fluorine-terminated m-ZrO$_2$($\bar{1}$11) with a F surface density of 18.0 nm⁻², reaction Zr(CF3COO)* + 3 F* → Zr vacancy + ZrF3(CF3COO)(g) at a top Zr atom (originally bonded to 6 F; already out on the surface, 6.4 Å from its lattice site), with surface reconstruction, 1.33 nm² surface cell by HSE06-D3(BJ)//r2SCAN+rVV10 (remark: not checked against measurements; a state may be metastable; the surface has many rebuilt forms, and lower ones may exist; the surface is metastable, as it has a lower form) -> E$_{des}$ of the etch product 3.07 eV
β-ZrF$_4$(100) + 1 ZrF$_4$ unit, reaction Zr(CH3COO)4* → Zr(CH3COO)4(g) at the added Zr atom (originally bonded to 6 F), 1.54 nm^2 surface supercell by rev-vdW-DF2//r2SCAN+rVV10 (remark: not checked against measurements; a state may be metastable) -> E$_{des}$ of the etch product 2.93 eV
α-phase AlF$_3$(11$\bar{2}$0), reaction AlBr3* → Al vacancy + AlBr3(g) at a top Al atom (originally bonded to 5 F), 1.39 nm^2 surface supercell by HSE06-D3(BJ)//r2SCAN+rVV10 (remark: not checked against measurements; a state may be metastable) -> E$_{des}$ of the etch product 3.03 eV
β-ZrF$_4$($\bar{1}$11) surface, reaction Zr(C2H5)4* → Zr vacancy + Zr(C2H5)4(g) at a top Zr atom (originally bonded to 6 F), 1.80 nm^2 surface supercell by HSE06-D3(BJ)//r2SCAN+rVV10 (remark: not checked against measurements) -> E$_{des}$ of the etch product 1.57 eV
CoCl2(10-14) with one added CoCl2 unit, reaction Co(NMe2)2* → Co(NMe2)2(g) at the added Co atom (originally bonded to 4 Cl), 1.49 nm² cell by rev-vdW-DF2//r2SCAN+rVV10 (remark: not checked against measurements; its electronic state is in doubt) -> E$_{des}$ of the etch product 2.68 eV
LaCl$_3$ surface with (10$\bar{1}$0) orientation, reaction La(NH2)3* → La vacancy + La(NH2)3(g) at a top La atom (originally bonded to 8 Cl), 1.96 nm^2 surface supercell by HSE06-D3(BJ)//r2SCAN+rVV10 (remark: not checked against measurements; a state may be metastable) -> E$_{des}$ of the etch product 5.22 eV